Computed values

| crystal | symmetry | method | remark | energy of formation [eV per atom] |
|---|---|---|---|---|
| PdSeS | Pca2_1, no. 29 | DFT-PBE | doubtful: it includes the strain energy of another functional's geometry | -0.24 |